formula; functional; remark; standard deviation over sites at the top of the valence band of the transition level (+2/0) [eV]; standard deviation over sites at the top of the valence band of the transition level above valence band (+2/0) [eV]
self-trapped holes (a peroxide at charge +2) in amorphous Ga-Zn oxide (Ga:Zn = 5:1); DD-PBE0; "a learned potential made the glass; not checked against measurements, and a related check on crystals missed"; 0.12; 0.15